Calculated properties

With r2SCAN+rVV10, we obtain for Hf3V2Ge3 (space group P63/mcm) a shear elastic modulus of 89 GPa and an elastic modulus of 221 GPa.

With r²SCAN, we obtain for CuAlTeSe (space group Cc, no. 9) a shear elastic modulus of 29 GPa and an elastic modulus of 76 GPa.

With r²SCAN, we obtain for Gd<sub>2</sub>NBr<sub>3</sub> (space group P-1, no. 2) a shear elastic modulus of 12 GPa and an elastic modulus of 31 GPa.

With r²SCAN, we obtain for Sc6CuAl3 (space group P21/m) a shear elastic modulus of 37 GPa and an elastic modulus of 96 GPa.

Calculations on α-K<sub>2</sub>Hg<sub>3</sub>Ge<sub>2</sub>S<sub>8</sub> with r²SCAN yield a shear elastic modulus of 11 GPa and an elastic modulus of 28 GPa.

Calculations on Cu2SiSeS2 (space group Imm2) with r²SCAN yield a shear elastic modulus of 36 GPa and an elastic modulus of 94 GPa.

With r2SCAN+U, we obtain for MgNiGeO<sub>4</sub> (space group Imma, no. 74) a shear elastic modulus of 100 GPa and an elastic modulus of 256 GPa.

Calculations on WNi<sub>12</sub>Ga<sub>3</sub> (space group P4/mmm, no. 123) with r²SCAN yield a shear elastic modulus of 101 GPa and an elastic modulus of 262 GPa.

With r²SCAN, we obtain for Ti<sub>47</sub>In<sub>16</sub>Sb (space group Cm, no. 8) a shear elastic modulus of 37 GPa and an elastic modulus of 99 GPa.

With r²SCAN, we obtain for SrSCl (space group Cmce, no. 64) a shear elastic modulus of 19 GPa and an elastic modulus of 49 GPa.

With r²SCAN, we obtain for SmRh<sub>3</sub>Ge<sub>2</sub> (space group Imma, no. 74) a shear elastic modulus of 86 GPa and an elastic modulus of 219 GPa.

Calculations on CaPtGa<sub>3</sub> (space group I4mm, no. 107) with r2SCAN+rVV10 yield a shear elastic modulus of 30 GPa and an elastic modulus of 80 GPa.

Calculations on NaAcS2 (space group R-3m) with r²SCAN yield a shear elastic modulus of 22 GPa and an elastic modulus of 55 GPa.

With r²SCAN, we obtain for TaCoB (space group P-62m, no. 189) a shear elastic modulus of 177 GPa and an elastic modulus of 441 GPa.

With r²SCAN, we obtain for La<sub>3</sub>Re<sub>2</sub>O<sub>9</sub> (space group P-1, no. 2) a shear elastic modulus of 62 GPa and an elastic modulus of 162 GPa.

With r²SCAN, we obtain for Mg<sub>2</sub>AsN<sub>3</sub> (space group Imm2, no. 44) a shear elastic modulus of 72 GPa and an elastic modulus of 184 GPa.

Calculations on Ag<sub>2</sub>AuBr<sub>6</sub> (space group P-1, no. 2) with r²SCAN yield a shear elastic modulus of 4 GPa and an elastic modulus of 10 GPa.

With r2SCAN+rVV10, we obtain for P2Se3 (space group P21/c) a shear elastic modulus of 12 GPa and an elastic modulus of 31 GPa.

With r²SCAN, we obtain for Ta<sub>2</sub>CN (space group P4/mmm, no. 123) a shear elastic modulus of 189 GPa and an elastic modulus of 481 GPa.

Calculations on TlAg2GaSe4 (space group I-4) with r²SCAN yield a shear elastic modulus of 14 GPa and an elastic modulus of 39 GPa.

Calculations on Sn<sub>4</sub>As<sub>3</sub> (space group R-3m, no. 166) with r2SCAN+rVV10 yield a shear elastic modulus of 37 GPa and an elastic modulus of 91 GPa.

Calculations on MgHf<sub>4</sub>N<sub>5</sub> (space group I4/m, no. 87) with GGA-PBEsol yield a shear elastic modulus of 182 GPa and an elastic modulus of 441 GPa.

Calculations on Ca<sub>3</sub>PbSe<sub>4</sub> (space group Pmmm, no. 47) with r2SCAN+rVV10 yield a shear elastic modulus of 34 GPa and an elastic modulus of 84 GPa.

Calculations on Zr<sub>4</sub>Ni<sub>3</sub>Ir (space group Pmm2, no. 25) with r²SCAN yield a shear elastic modulus of 38 GPa and an elastic modulus of 107 GPa.